Calculated properties

gas-phase ligand exchange MoH2Cp2 + Zn(C2H5)2 → MoH(C2H5)Cp2 + ZnH(C2H5) by transition-state theory with Eckart tunneling on r²SCAN-D4//ωB97X-D3(BJ) (remark: not checked against measurements; part of the path wasn't followed, so the barrier may be higher) => log₁₀ of the second-order rate constant (cm³ molecule⁻¹ s⁻¹) in the infinite-pressure limit at 100 °C -36.2, log₁₀ of the second-order rate constant (cm³ molecule⁻¹ s⁻¹) in the infinite-pressure limit at 200 °C -31.9, log₁₀ of the second-order rate constant (cm³ molecule⁻¹ s⁻¹) in the infinite-pressure limit at 300 °C -29.2, log₁₀ of the second-order rate constant (cm³ molecule⁻¹ s⁻¹) in the infinite-pressure limit at 400 °C -27.2
vapor-phase ligand metathesis of MoCl₄ with SiH(CH₃)₃ giving MoHCl₃ and SiCl(CH₃)₃ by transition-state theory with Eckart tunneling on r²SCAN-D4//ωB97X-D3(BJ) (remark: not checked against measurements) => log₁₀ of the second-order rate constant (cm³ molecule⁻¹ s⁻¹) in the infinite-pressure limit at 100 °C -24.7, log₁₀ of the second-order rate constant (cm³ molecule⁻¹ s⁻¹) in the infinite-pressure limit at 200 °C -22.6, log₁₀ of the second-order rate constant (cm³ molecule⁻¹ s⁻¹) in the infinite-pressure limit at 300 °C -21.3, log₁₀ of the second-order rate constant (cm³ molecule⁻¹ s⁻¹) in the infinite-pressure limit at 400 °C -20.3
gas-phase addition Nb((CH3)3CN)(N(CH3)2)3 + H2 → NbH((CH3)3CNH)(N(CH3)2)3 by transition-state theory with Eckart tunneling on ωB97M-V//ωB97X-D3(BJ) (remark: not checked against measurements; may be far slower at low pressure) => log₁₀ of the second-order rate constant (cm³ molecule⁻¹ s⁻¹) in the infinite-pressure limit at 100 °C -29.9, log₁₀ of the second-order rate constant (cm³ molecule⁻¹ s⁻¹) in the infinite-pressure limit at 200 °C -26.2, log₁₀ of the second-order rate constant (cm³ molecule⁻¹ s⁻¹) in the infinite-pressure limit at 300 °C -23.8, log₁₀ of the second-order rate constant (cm³ molecule⁻¹ s⁻¹) in the infinite-pressure limit at 400 °C -22.0
the gas-phase silylation CoCp2 + SiH4 → Co(SiH3)Cp + CpH by transition-state theory with Eckart tunneling on PW6B95-D3(BJ)//ωB97X-D3(BJ) (remark: not checked against measurements; part of the path wasn't followed, so the barrier may be higher; needs a change of spin, so may be far slower) => log10 reaction rate constant at 100 °C in the infinite-pressure limit (spin-doublet route, k in cm³ molecule⁻¹ s⁻¹) -31.8, log10 reaction rate constant at 200 °C in the infinite-pressure limit (spin-doublet route, k in cm³ molecule⁻¹ s⁻¹) -27.8, log10 reaction rate constant at 300 °C in the infinite-pressure limit (spin-doublet route, k in cm³ molecule⁻¹ s⁻¹) -25.2, log10 reaction rate constant at 400 °C in the infinite-pressure limit (spin-doublet route, k in cm³ molecule⁻¹ s⁻¹) -23.3
gas-phase reaction RuCp2 + Si(OH)3(Si(OH)3) → Ru(Si(OH)3)Cp + Si(OH)3(cyclo[CHCHCHCHCH]), second reactant: a molecular model of an oxygen vacancy, which is an Si-Si bond; surface modeled: silica by transition-state theory with Eckart tunneling on PBE0-D3(BJ)//ωB97X-D3(BJ) (remark: not checked against measurements; in ωB97M-V at 300 °C it's limited by the products' separation, so only an upper bound; the new group bends back onto the metal, which a surface may not allow) => log₁₀ of the second-order rate constant (cm³ molecule⁻¹ s⁻¹) in the infinite-pressure limit at 100 °C -47.1, log₁₀ of the second-order rate constant (cm³ molecule⁻¹ s⁻¹) in the infinite-pressure limit at 200 °C -38.7, log₁₀ of the second-order rate constant (cm³ molecule⁻¹ s⁻¹) in the infinite-pressure limit at 300 °C -33.2, log₁₀ of the second-order rate constant (cm³ molecule⁻¹ s⁻¹) in the infinite-pressure limit at 400 °C -29.4
gas-phase reaction SiH₂I₂ + N₂H₄ → SiH₂INHNH₂ + HI by transition-state theory with Eckart tunneling on r²SCAN-D4//ωB97X-D3(BJ) (remark: the same calculation in ωB97M-V missed its lab check on rates) => log₁₀ of the second-order rate constant (cm³ molecule⁻¹ s⁻¹) in the infinite-pressure limit at 100 °C -14.3, log₁₀ of the second-order rate constant (cm³ molecule⁻¹ s⁻¹) in the infinite-pressure limit at 200 °C -14.3, log₁₀ of the second-order rate constant (cm³ molecule⁻¹ s⁻¹) in the infinite-pressure limit at 300 °C -14.3, log₁₀ of the second-order rate constant (cm³ molecule⁻¹ s⁻¹) in the infinite-pressure limit at 400 °C -14.3
the gas-phase reaction HfCp2Cl2 + SiH(OSiH3)3 → Hf(Si(OSiH3)3)Cp2Cl + HCl, second reactant: a molecular model of a hydride; surface modeled: silica by transition-state theory with Eckart tunneling on ωB97M-V//ωB97X-D3(BJ) (remark: not checked against measurements) => log₁₀ of the second-order rate constant (cm³ molecule⁻¹ s⁻¹) in the infinite-pressure limit at 100 °C -44.9, log₁₀ of the second-order rate constant (cm³ molecule⁻¹ s⁻¹) in the infinite-pressure limit at 200 °C -39.0, log₁₀ of the second-order rate constant (cm³ molecule⁻¹ s⁻¹) in the infinite-pressure limit at 300 °C -35.0, log₁₀ of the second-order rate constant (cm³ molecule⁻¹ s⁻¹) in the infinite-pressure limit at 400 °C -32.2
BBr₃ + SiH₄ → BBr₂SiH₃ + HBr (silylation, gas phase) by transition-state theory with Eckart tunneling on CCSD(T)//ωB97X-D3(BJ) (remark: not checked against measurements; its basis overbinds saddles with such heavy atoms, so the barrier is probably too low) => log₁₀ of the second-order rate constant (cm³ molecule⁻¹ s⁻¹) in the infinite-pressure limit at 100 °C -34.5, log₁₀ of the second-order rate constant (cm³ molecule⁻¹ s⁻¹) in the infinite-pressure limit at 200 °C -29.9, log₁₀ of the second-order rate constant (cm³ molecule⁻¹ s⁻¹) in the infinite-pressure limit at 300 °C -26.8, log₁₀ of the second-order rate constant (cm³ molecule⁻¹ s⁻¹) in the infinite-pressure limit at 400 °C -24.6
the gas-phase reaction Hf(CH3O)3Cp + Si(NH2)4 → Hf(NHSi(NH2)3)(CH3O)3 + CpH, second reactant: a molecular model of an amino group; surface modeled: silicon nitride by transition-state theory with Eckart tunneling on PBE0-D3(BJ)//ωB97X-D3(BJ) (remark: not checked against measurements; another of the model's groups binds in the highest saddle, which may lie too low) => log₁₀ of the second-order rate constant (cm³ molecule⁻¹ s⁻¹) in the infinite-pressure limit at 100 °C -22.5, log₁₀ of the second-order rate constant (cm³ molecule⁻¹ s⁻¹) in the infinite-pressure limit at 200 °C -21.2, log₁₀ of the second-order rate constant (cm³ molecule⁻¹ s⁻¹) in the infinite-pressure limit at 300 °C -20.3, log₁₀ of the second-order rate constant (cm³ molecule⁻¹ s⁻¹) in the infinite-pressure limit at 400 °C -19.6
vapor-phase ligand metathesis of MoF₅ with BH₃ giving MoHF₄ and BH₂F by transition-state theory with Eckart tunneling on PBE0-D3(BJ)//ωB97X-D3(BJ) (remark: not checked against measurements; in ωB97M-V at 300 °C it's limited by collisions, so only an upper bound; overstated, as the saddle lies below the reactants) => log₁₀ of the second-order rate constant (cm³ molecule⁻¹ s⁻¹) in the infinite-pressure limit at 100 °C -9.2, log₁₀ of the second-order rate constant (cm³ molecule⁻¹ s⁻¹) in the infinite-pressure limit at 200 °C -9.2, log₁₀ of the second-order rate constant (cm³ molecule⁻¹ s⁻¹) in the infinite-pressure limit at 300 °C -9.1, log₁₀ of the second-order rate constant (cm³ molecule⁻¹ s⁻¹) in the infinite-pressure limit at 400 °C -9.2
the gas-phase ligand exchange Ni(CH2CHCH2)Cp + AlCl3 → Ni(CH2CHCH2)Cl + AlCpCl2 by transition-state theory with Eckart tunneling on PBE0-D3(BJ)//ωB97X-D3(BJ) (remark: not checked against measurements; in ωB97M-V at 300 °C it's limited by the products' separation, so only an upper bound; overstated, as the saddle lies below the reactants) => log₁₀ of the second-order rate constant (cm³ molecule⁻¹ s⁻¹) in the infinite-pressure limit at 100 °C -20.2, log₁₀ of the second-order rate constant (cm³ molecule⁻¹ s⁻¹) in the infinite-pressure limit at 200 °C -17.6, log₁₀ of the second-order rate constant (cm³ molecule⁻¹ s⁻¹) in the infinite-pressure limit at 300 °C -15.8, log₁₀ of the second-order rate constant (cm³ molecule⁻¹ s⁻¹) in the infinite-pressure limit at 400 °C -14.6
gas-phase reaction H2O + Si(CH3)(OSiH3)3 → CH4 + Si(OH)(OSiH3)3, second reactant: a molecular model of a methyl; surface modeled: a low-k organosilicate by transition-state theory with Eckart tunneling on ωB97M-V//ωB97X-D3(BJ) (remark: not checked against measurements) => log₁₀ of the second-order rate constant (cm³ molecule⁻¹ s⁻¹) in the infinite-pressure limit at 100 °C -38.6, log₁₀ of the second-order rate constant (cm³ molecule⁻¹ s⁻¹) in the infinite-pressure limit at 200 °C -33.5, log₁₀ of the second-order rate constant (cm³ molecule⁻¹ s⁻¹) in the infinite-pressure limit at 300 °C -30.1, log₁₀ of the second-order rate constant (cm³ molecule⁻¹ s⁻¹) in the infinite-pressure limit at 400 °C -27.7
gas-phase reaction InF₃ + HCOOH → In(HCOO)F₂ + HF by transition-state theory with Eckart tunneling on PW6B95-D3(BJ)//ωB97X-D3(BJ) (remark: the same calculation in ωB97M-V missed its lab check on rates; in ωB97M-V at 300 °C it's limited by collisions, so only an upper bound; overstated, as the saddle lies below the reactants) => log₁₀ of the second-order rate constant (cm³ molecule⁻¹ s⁻¹) in the infinite-pressure limit at 100 °C -9.4, log₁₀ of the second-order rate constant (cm³ molecule⁻¹ s⁻¹) in the infinite-pressure limit at 200 °C -9.4, log₁₀ of the second-order rate constant (cm³ molecule⁻¹ s⁻¹) in the infinite-pressure limit at 300 °C -9.3, log₁₀ of the second-order rate constant (cm³ molecule⁻¹ s⁻¹) in the infinite-pressure limit at 400 °C -9.3
gas-phase addition pathway from MoO₂I₂ + CH₃OH to MoO(CH₃O)(OH)I₂ by transition-state theory with Eckart tunneling on ωB97M-V//ωB97X-D3(BJ) (remark: not checked against measurements; may be far slower at low pressure) => log₁₀ of the second-order rate constant (cm³ molecule⁻¹ s⁻¹) in the infinite-pressure limit at 100 °C -24.3, log₁₀ of the second-order rate constant (cm³ molecule⁻¹ s⁻¹) in the infinite-pressure limit at 200 °C -22.4, log₁₀ of the second-order rate constant (cm³ molecule⁻¹ s⁻¹) in the infinite-pressure limit at 300 °C -21.0, log₁₀ of the second-order rate constant (cm³ molecule⁻¹ s⁻¹) in the infinite-pressure limit at 400 °C -20.0
gas-phase reaction C6H5NH2 + cyclo[CH2SiH2CH2SiH2] → C6H5NHSiH2CH2SiH2CH3, second reactant: a molecular model of a carbosilane ring of two Si; surface modeled: a low-k organosilicate by transition-state theory with Eckart tunneling on r²SCAN-D4//ωB97X-D3(BJ) (remark: not checked against measurements) => log₁₀ of the second-order rate constant (cm³ molecule⁻¹ s⁻¹) in the infinite-pressure limit at 100 °C -34.4, log₁₀ of the second-order rate constant (cm³ molecule⁻¹ s⁻¹) in the infinite-pressure limit at 200 °C -30.4, log₁₀ of the second-order rate constant (cm³ molecule⁻¹ s⁻¹) in the infinite-pressure limit at 300 °C -27.7, log₁₀ of the second-order rate constant (cm³ molecule⁻¹ s⁻¹) in the infinite-pressure limit at 400 °C -25.9
vapor-phase ligand metathesis of WO₂Cl₂ with Zn(C₂H₅)₂ giving WO₂(C₂H₅)Cl and Zn(C₂H₅)Cl by transition-state theory with Eckart tunneling on ωB97M-V//ωB97X-D3(BJ) (remark: not checked against measurements; overstated, as the saddle lies below the reactants) => log₁₀ of the second-order rate constant (cm³ molecule⁻¹ s⁻¹) in the infinite-pressure limit at 100 °C -15.9, log₁₀ of the second-order rate constant (cm³ molecule⁻¹ s⁻¹) in the infinite-pressure limit at 200 °C -15.9, log₁₀ of the second-order rate constant (cm³ molecule⁻¹ s⁻¹) in the infinite-pressure limit at 300 °C -15.9, log₁₀ of the second-order rate constant (cm³ molecule⁻¹ s⁻¹) in the infinite-pressure limit at 400 °C -15.9